Computed values

## CsRb₃Cu₂As₂ (space group Pm, no. 6), v_Rb (q = 0) (next to 4 As, 2 Cs, 4 Cu and 5 Rb), 32-atom cell
TPSSh results
calculated maximum gap around the Fermi energy: 1.228 eV
net magnetic moment of the simulation cell (spin only): 1 Bohr magnetons
maximum local spin moment: 0.067 Bohr magnetons

## anatase TiO₂, La_Ti, 1 in 10
PBEsol+U results
net magnetic moment of the simulation cell (spin only): 1 Bohr magnetons
maximum local spin moment: 0.162 Bohr magnetons